Computed values

When orthorhombic MnFeNiO4 [Imma] (-0.8% uniaxial strain along [100]) is calculated with MACE-MPA-0 (machine-learned potential), the ΔE vs. the undeformed cell is 0.368 meV per atom and the uniaxial normal stress (compression negative) is -1.337 GPa.